First-principles data

[r²SCAN+rVV10] ZnPtS2 (zinc platinum sulfide) (R-3, rhombohedral): ρ_calc = 7.48 g/cm^3, E_compound − E_competing phases = 307 meV/atom, cohesive energy per atom = 3.93 eV atom⁻¹
[DFT-r2SCAN] CoTi7N8 (Fm-3m): ρ_calc = 5.56 g/cm^3, E_compound − E_competing phases = 42 meV/atom, cohesive energy per atom = 6.44 eV atom⁻¹, electronic density of states at the Fermi level N(EF) = 0.37 per eV per atom
[r²SCAN+rVV10] NiTiB6N6F6 (P-3): ρ_calc = 3.04 g/cm^3, E_compound − E_competing phases = 40 meV/atom, cohesive energy per atom = 6.16 eV atom⁻¹
[DFT-r2SCAN] Cu2PtSi (copper platinum silicide) (Cmcm, orthorhombic): ρ_calc = 11.19 g/cm^3, E_compound − E_competing phases = 79 meV/atom, cohesive energy per atom = 4.80 eV atom⁻¹, electronic density of states at the Fermi level N(EF) = 0.16 per eV per atom